{"compound": "amorphous InGaZnO4", "system": "Zn atom (bonded to 4 O; 3.60 Å from the defect) at an O vacancy holding one H (charge -1; as H on metal; the missing O was bonded to 1 In, 1 Ga and 1 Zn; nearest metals Ga at 1.8 Å, Zn at 2.1 Å, In at 2.6 Å, Zn at 2.7 Å and Zn at 3.3 Å)", "method": "HSE06 on r2SCAN geometries", "remark": "such values missed their lab check; a learned potential made the glass; it may ionize in a larger cell; metals trap two of the electrons, and in HSE06 such forms are almost never as stable as charge +1; includes a lasting rearrangement of the glass", "⁶⁷Zn quadrupolar coupling constant C_Q [MHz]": 17.9}